First-principles data

* RbTi2(PO4)3 (R-3c): RPBE compression modulus 106 GPa [lab value: bulk modulus = 104 GPa (R-3c, single crystal, high-pressure single-crystal XRD)]